DFT results

Formula	Space group	Method	Average volume per atom [A^3/atom]
KAlS2 (potassium aluminum sulfide)	C2	DFT (r2SCAN)	30.3
LaPdSb (lanthanum palladium antimonide)	F-43m	DFT (PBEsol)	25.6